First-principles data

At the r2SCAN+rVV10 level, Au2Cu3 (R-3m) shows a density of electronic states g(E) within roughly 0.2 eV on either side of the Fermi level of 0.281 states/eV per atom.

At the mBEEF level, the (010) surface of HfTiNiSi3 (Amm2) (7.4 Å film) shows a calculated band gap of 0.0 eV.

According to r2SCAN+D3(BJ)-ATM, the neutral indium vacancy (site 2 of 2) in In3AlP3As (No. 8) (32-atom supercell) has a calculated energy gap between occupied and unoccupied states of 0.000 eV.

At the HSE06 hybrid DFT level, the (001) surface of BaWN3 (C2/m) (12.4 Å film) shows a surface energy γ of 1.0 J m⁻².

According to DFT (PBEsol), KCd2Zn2As3 (No. 166) has a lowest zone-center optical phonon frequency (negative if imaginary) of 20.77 1/cm.

At the HSE06 hybrid DFT level, the neutral oxygen vacancy (site 4 of 6) in Ta2NbVO10 (No. 38) (28-atom supercell) shows a calculated max. energy gap near EF of 2.483 eV, a calculated energy gap between occupied and unoccupied states of 2.483 eV, a net magnetic moment of the simulation cell (spin only) of 2 μB and a largest local magnetic moment (spin contribution) of 0.780 μB.

At the r2SCAN meta-GGA level, Pb substituting for Nb in fergusonite LaNbO4 (C2/c) (1 in 4) shows a net magnetic moment of the simulation cell (spin only) of 1 μB and a largest local magnetic moment (spin contribution) of 0.124 μB.

According to DFT (PBEsol), La10ZnAgPb6 (No. 162) has a transverse elastic wave velocity in the polycrystal of 1.636 km s⁻¹ and a Debye temperature from elastic wave velocities of 173.8 K.

At the r2SCAN+rVV10 level, a (110)-oriented surface of CoCu2Al2 (No. 107) (d_slab = 4.2 Å) shows a calculated band gap of 0.0 eV.

According to MACE-MPA-0 (machine-learned potential), KRb2SnPbCl8 (No. 2) (remark: doubtful) has a ΔE_mix vs. P-1 KRb2Pb2Cl8 and P-1 KRb2Sn2Cl8 of -15.30 meV atom⁻¹.

According to HSE06 hybrid DFT, a gallium-on-tin substitution in Sn2As2Se5 (No. 164) (substituted fraction x = 1/8) has a calculated max. energy gap near EF of 0.299 eV and a calculated energy gap between occupied and unoccupied states of 0.000 eV.

At the HSE06 hybrid DFT level, the (010) surface of Mg2Ag3In (Cmmm) (20.8 Å film) shows a density of electronic states g(E) within roughly 0.2 eV on either side of the Fermi level of 0.250 states/eV per atom.